DFT results

| Formula | Space group | System | Functional | Remark | Result |
|---|---|---|---|---|---|
| monoclinic HgCdSnSe2S2 | C2, monoclinic | on the lattice of HgZnSnSe2S2 | PBEsol | - | mean nearest-neighbour (NN) spacing 2.479 Å; average of the 4 shortest interatomic distances from the Cd site 2.556 Å |
| Nb2AlN3 | C2/m | on the lattice of Nb2VN3 | PBEsol | - | mean nearest-neighbour (NN) spacing 2.066 Å; average of the 6 shortest interatomic distances from the Al site 2.033 Å |
| monoclinic Fe3CoNi2 | C2/m, monoclinic | +2% uniaxial strain along [001], other dimensions held | PBE | - | mean nearest-neighbour (NN) spacing 2.501 Å; distance from nickel to the closest atom in its first coordination shell 2.496 Å; maximum first-shell Ni–neighbour separation r_max 2.575 Å |
| monoclinic ordered Hf0.5Zr0.25Ti0.25S2 | P2/m, monoclinic | +1.12% shear strain between [010] and [001] | PBE+D3(BJ) | - | mean nearest-neighbour (NN) spacing 2.497 Å; distance from sulfur to the closest atom in its first coordination shell 2.447 Å; maximum first-shell S–neighbour separation r_max 2.544 Å |
| trigonal YLuO3 | P-3m1, trigonal | on the lattice of LaLuO3 | PBEsol | - | mean nearest-neighbour (NN) spacing 2.307 Å; average of the 7 shortest interatomic distances from the Y site 2.420 Å |
| Au4Ag5Sn3 | P3m1 | +2.4% biaxial strain in the (0001) plane, other dimensions held | PBEsol | - | mean nearest-neighbour (NN) spacing 2.864 Å; distance from gold to the closest atom in its first coordination shell 2.805 Å; maximum first-shell Au–neighbour separation r_max 3.486 Å |
| B2O3 | R-3c | +3% biaxial strain in the (0001) plane, other dimensions held | r²SCAN+rVV10 | - | mean nearest-neighbour (NN) spacing 1.378 Å; distance from boron to the closest atom in its first coordination shell 1.378 Å; maximum first-shell B–neighbour separation r_max 1.378 Å |
| tetragonal In2Al5N7 | I-4m2, tetragonal | on the lattice of In2Ga5N7 | PBEsol | - | mean nearest-neighbour (NN) spacing 1.978 Å; average of the 4 shortest interatomic distances from the Al site 1.949 Å |
| K3Na2Cl5 | Immm | +1% uniaxial strain along [010], other dimensions held | PBEsol | - | mean nearest-neighbour (NN) spacing 2.906 Å; distance from chlorine to the closest atom in its first coordination shell 2.780 Å; maximum first-shell Cl–neighbour separation r_max 3.121 Å |
| orthorhombic Ba2LaCu3O7 | - | -3% uniaxial strain along [001], other dimensions held | PBE | - | mean nearest-neighbour (NN) spacing 2.121 Å; distance from copper to the closest atom in its first coordination shell 1.856 Å; maximum first-shell Cu–neighbour separation r_max 2.122 Å |
| cubic LaPb3 | Pm-3m, cubic | on the lattice of LaIn3 | PBEsol | - | mean nearest-neighbour (NN) spacing 3.327 Å; average of the 12 shortest interatomic distances from the Pb site 3.327 Å |
| ScB5N6 | P3m1 | on the lattice of AlB5N6 | PBE | - | mean nearest-neighbour (NN) spacing 1.561 Å; average of the 4 shortest interatomic distances from the Sc site 1.930 Å |
| orthorhombic Ba2AlVO6 | Pmm2, orthorhombic | on the lattice of Ba2FeVO6 | PBEsol | - | mean nearest-neighbour (NN) spacing 2.025 Å; average of the 6 shortest interatomic distances from the Al site 2.026 Å |
| rhombohedral SnTiC2 | R-3m, rhombohedral | on the lattice of SnTiN2 | PBEsol | - | mean nearest-neighbour (NN) spacing 2.269 Å; average of the 3 shortest interatomic distances from the C site 2.232 Å |
| tetragonal LaCo2P2 | I4/mmm, tetragonal | on the lattice of LaRu2P2 | PBEsol | - | mean nearest-neighbour (NN) spacing 2.465 Å; average of the 4 shortest interatomic distances from the Co site 2.268 Å |
| rhombohedral ordered Hf0.5Ti0.5B | R-3m, rhombohedral | on the lattice of HfTiC2 | PBE | - | mean nearest-neighbour (NN) spacing 2.217 Å; average of the 6 shortest interatomic distances from the B site 2.252 Å |
| AgTaO3 | Pm-3m | on the lattice of KTaO3 | PBE | - | mean nearest-neighbour (NN) spacing 2.181 Å; average of the 12 shortest interatomic distances from the Ag site 2.849 Å |
| Hf3NbN4 | Pm-3m | on the lattice of Ti3NbN4 | PBE | - | mean nearest-neighbour (NN) spacing 2.150 Å; average of the 6 shortest interatomic distances from the Hf site 2.150 Å |
| tetragonal ordered CuIn0.5Ga0.5S2 | I-4, tetragonal | -1.5% biaxial strain in the (001) plane, other dimensions held | PBE | - | mean nearest-neighbour (NN) spacing 2.321 Å; distance from copper to the closest atom in its first coordination shell 2.293 Å; maximum first-shell Cu–neighbour separation r_max 2.306 Å |
| Sb2Se2Te | - | ultrathin sheet, +4.5% biaxial strain in its plane | PBE | - | mean nearest-neighbour (NN) spacing 2.974 Å; thickness t measured between outermost atomic centres 6.680 Å; distance from antimony to the closest atom in its first coordination shell 2.873 Å; maximum first-shell Sb–neighbour separation r_max 3.080 Å |
| Ti3Zn | Pm-3m | on the lattice of Ti3Au | PBEsol | - | mean nearest-neighbour (NN) spacing 2.842 Å; average of the 12 shortest interatomic distances from the Zn site 2.842 Å |
| cubic Ca2FeTeO6 | Fm-3m, cubic | on the lattice of Sr2FeTeO6 | PBEsol | - | mean nearest-neighbour (NN) spacing 2.163 Å; average of the 12 shortest interatomic distances from the Ca site 2.827 Å |
| TiCoNiSi6 | P3m1 | +2% uniaxial strain along [1-100], other dimensions held | PBEsol | - | mean nearest-neighbour (NN) spacing 2.321 Å; distance from titanium to the closest atom in its first coordination shell 2.597 Å; maximum first-shell Ti–neighbour separation r_max 2.843 Å |
| trigonal RuCoNiAl6 | P3m1, trigonal | on the lattice of RuCoNiSi6 | PBEsol | - | mean nearest-neighbour (NN) spacing 2.332 Å; average first-shell bond length around the Al site 2.565 Å |
| MoReS2Se2 | Cm | +3% biaxial strain in the (100) plane, other dimensions held | PBE+D3(BJ) | - | mean nearest-neighbour (NN) spacing 2.433 Å; distance from selenium to the closest atom in its first coordination shell 2.540 Å; maximum first-shell Se–neighbour separation r_max 2.605 Å |
| GaS | - | ultrathin sheet | PBEsol | doubtful | mean nearest-neighbour (NN) spacing 2.346 Å; average of the 3 shortest interatomic distances from the S site 2.346 Å |
| rhombohedral GeS | R3m, rhombohedral | +2% uniaxial strain along [0001], other dimensions held | PBEsol | - | mean nearest-neighbour (NN) spacing 2.548 Å; distance from germanium to the closest atom in its first coordination shell 2.548 Å |
| cubic ordered Cd0.75Zn0.25Se | P-43m, cubic | on the lattice of Cd3ZnS4 | PBE | - | mean nearest-neighbour (NN) spacing 2.452 Å; average of the 4 shortest interatomic distances from the Se site 2.517 Å |
| trigonal ordered In0.5Ga0.25Al0.25Sb | P3m1, trigonal | +2.4% biaxial strain in the (0001) plane, other dimensions held | PBEsol | - | mean nearest-neighbour (NN) spacing 2.752 Å; distance from gallium to the closest atom in its first coordination shell 2.687 Å; maximum first-shell Ga–neighbour separation r_max 2.757 Å |
| B1 LiCl | - | +2% biaxial strain in the (001) plane | r2SCAN | doubtful | mean nearest-neighbour (NN) spacing 2.503 Å; distance from lithium to the closest atom in its first coordination shell 2.503 Å; maximum first-shell Li–neighbour separation r_max 2.591 Å; strain perpendicular to the (001) plane -1.476 % |
| monoclinic WMo2 | C2/m, monoclinic | +1.8% shear strain between [010] and [001] | r2SCAN | - | mean nearest-neighbour (NN) spacing 2.718 Å; distance from tungsten to the closest atom in its first coordination shell 2.717 Å; maximum first-shell W–neighbour separation r_max 2.750 Å |
| rhombohedral La2FeAlO6 | R-3, rhombohedral | +2.4% uniaxial strain along [1-100], other dimensions held | PBEsol | doubtful: the cells may be in different spin or electronic states, so their differences needn't come from the stated change | mean nearest-neighbour (NN) spacing 2.026 Å; distance from oxygen to the closest atom in its first coordination shell 1.907 Å; maximum first-shell O–neighbour separation r_max 2.039 Å |